PBE predicts that Co2Ni2SiGe3 (Pm) (superlattice period 1 + 1) has an average distance d_avg from Ni to the 10 nearest atoms of 2.570 angstrom and an average distance d_avg from Co to the 10 nearest atoms of 2.544 angstrom.